orthorhombic Fr2TlIn3Cl6 (No. 38); r2SCAN (remark: doubtful: the cell and its end members may not have kept one structure); excess enthalpy over a mechanical mixture of I4/mmm FrTl2Cl3 and I4/mmm FrIn2Cl3 -11.90 meV atom⁻¹